First-principles data

At the HSE06 hybrid DFT level, the Zr_Sn^× defect in cubic Zr6RhSn (Pm-3) (32 atoms per supercell) shows a density of states within about 0.4 eV of the Fermi energy of 0.939 states/eV per atom. At the HISS level, tetragonal Sc3Rh2Al (P4/mmm) shows a computed bandgap energy of 0.00 eV. According to DFT (PBEsol), the (111) surface of Cs2UBr6 (Fm-3m) (6.4 Å film) (remark: doubtful) has a work function Φ of 4.08 eV. According to r2SCAN meta-GGA, tetragonal MoFe2Pt3 (P4/mmm) has a computed bandgap energy of 0.00 eV. According to DFT (PBEsol), Al substituting for Ni (site 5 of 5) in Co3Ni5Cu2 (P3m1) (20% Al) has a density of states within about 0.4 eV of the Fermi energy of 1.037 states/eV per atom, a spin polarization around the Fermi energy of -61.48 % and a maximum local spin moment of 1.762 μ_B. At the DFT (PBEsol) level, the V_Y^× defect in a sheet of YHSe2 (32 atoms per supercell) (remark: doubtful) shows an EA of 4.77 eV. According to DFT (PBEsol), monoclinic Ta2Co3Cu3 (Cm) has a unit-cell parameter a of 8.336 Å, a unit-cell parameter b of 3.596 Å, a lattice parameter c of 7.249 Å, a ρ_calc of 12.40 g/cm³, an average nearest-neighbour interatomic distance of 2.525 Å and a lattice angle β of the conventional cell of 116.0 degrees. At the WC level, the Ag_Pt defect (next to 10 Pt and 2 W) in tetragonal WPt8 (I4/mmm) (1/24 substitution) shows a density of states within about 0.4 eV of the Fermi energy of 0.778 states/eV per atom. At the r2SCAN meta-GGA level, monoclinic ScIrO4 (P2_1/c) shows an atomic volume of 11.1 Å³/atom. At the r2SCAN meta-GGA level, a 2D form of orthorhombic CoTeMoO6 (P2_12_12) (2L) (remark: not the ground state) shows a directionally averaged hole effective mass (harmonic mean) of 5.810 m_e and a maximum local spin moment of 2.647 μ_B. According to r2SCAN meta-GGA, the (10-11) rhombohedral Ir3Sn4 surface (R-3m) (thickness t = 10.7 Å) (remark: doubtful) has a density of states within about 0.2 eV of the Fermi energy of 0.491 states/eV per atom. According to r2SCAN meta-GGA, the Hf_W defect (next to 11 Pd and 1 W) in orthorhombic W3Pd13 (Amm2) (1/6 substitution) has a density of states within about 0.4 eV of the Fermi energy of 0.681 states/eV per atom. At the r2SCAN meta-GGA level, the Y_Sc defect in hexagonal ScCuIn (P6_3/mmc) (1/12 substitution) shows a unit-cell parameter a of 4.503 Å, a lattice parameter c of 6.481 Å, a ⟨d⟩ from the doped site to its 14 NNs of 3.150 Å and a relative change in volume per atom of 1.429 %. According to r2SCAN meta-GGA, the Mg_Ti defect in tetragonal TiAgZn6 (P4/mmm) (1/4 substitution) has a unit-cell parameter a of 4.083 Å, a lattice parameter c of 7.122 Å, a ⟨d⟩ from the doped site to its 12 NNs of 2.805 Å and a relative change in volume per atom of 0.955 %. At the HISS+SOC level, the (101) surface of Cs2SeF4Cl2 (I4/m) (5.8 Å film) (remark: doubtful: it includes the strain energy of another functional's geometry) shows a surface energy per unit area of 0.08 J/m2. At the BLYP level, AlB2-type TaB2 (P6/mmm) (remark: doubtful: it includes the strain energy of another functional's geometry) shows an E_f of -0.46 eV/atom. Measurements on it find a formation enthalpy of -209.3 kJ/mol (298 K). According to DFT (PBEsol), tetragonal SrPd4Bi2 (P4_2/mnm) has an E_f of -0.45 eV/atom. At the HSE06 hybrid DFT level, the (001) tetragonal YMnGe surface (P4/nmm) (thickness t = 14.3 Å) (remark: doubtful: it includes the strain energy of another functional's geometry) shows a surface energy per unit area of 0.90 J/m2. According to r2SCAN+D4, the Ga_Al^× defect (site 2 of 3) in orthorhombic ordered Ga0.625Al0.375As0.125Sb0.875 (Pmm2) (32-atom host supercell, chemical potentials taken from the elemental phases) has a defect formation enthalpy ΔHf of 0.05 eV. According to r2SCAN meta-GGA, orthorhombic Mn3FeZn2Al2 (Fmmm) has an atomic volume of 13.3 Å³/atom. At the MS-B86bl level, the Ti_Cu^× defect (site 2 of 2) in tetragonal Ti5Cu3 (P4/mmm) (Cu-rich limit, 32-atom supercell) (remark: doubtful: it includes the strain energy of another functional's geometry) shows a defect formation enthalpy ΔHf of 1.05 eV. According to r2SCAN meta-GGA, the Ti_V defect in palmierite-type Sr3V2O8 (1/4 substitution) has a ΔE_sub of 1.80 eV. At the r2SCAN+rVV10 level, vanadium replacing niobium in trigonal NbMoSeTe3 (P3m1) (1/4 substitution) shows a spin polarization around the Fermi energy of -22.83 %. According to r2SCAN meta-GGA, a neutral N interstitial in In4GaAlN6 (P3) (36-atom cell) has a computed E_LUMO − E_HOMO of 0.000 eV. At the DFT (PBEsol) level, the V_Nb^× defect (site 3 of 4) in trigonal ZrTaNb4N6 (P3m1) (48-atom host supercell, chemical potentials taken from the elemental phases) shows a defect formation enthalpy ΔHf of 2.62 eV. At the HSE06 hybrid DFT level, the (001) orthorhombic BaCrO4 surface (Cmcm) (thickness t = 4.0 Å) shows a surface energy per unit area of 0.26 J/m2. According to DFT (PBEsol), the Mg_In defect in B2 RhIn (1/16 substitution) has a density of states within about 0.4 eV of the Fermi energy of 0.463 states/eV per atom. According to DFT-LDA, the Vac_W^× defect (next to 5 S and 1 Se) in monoclinic ordered WVS3.5Se0.5 (Cm) (24-atom host supercell, chemical potentials taken from the elemental phases) (remark: doubtful: it includes the strain energy of another functional's geometry) has a defect formation enthalpy ΔHf of 5.70 eV. According to r2SCAN meta-GGA, the Li_Zr^× defect in cubic LiZrRhSn (F-43m) (32-atom host supercell, chemical potentials taken from the elemental phases) has a defect formation enthalpy ΔHf of 2.12 eV. At the HSE06 hybrid DFT level, the (010) monoclinic Ba4Sr3Ca2 surface (C2/m) (thickness t = 13.3 Å) shows a density of states within about 0.2 eV of the Fermi energy of 1.259 states/eV per atom. At the r2SCAN meta-GGA level, the Hg_In defect in orthorhombic ordered In0.4Ga0.6As0.8Sb0.2 (F222) (1/6 substitution) shows a ΔE_sub of 0.90 eV. At the r2SCAN+D3(BJ) level, the (100) surface of Ag2SnS2Se (Cmc21) (6.1 Å film) shows an EA of 4.17 eV.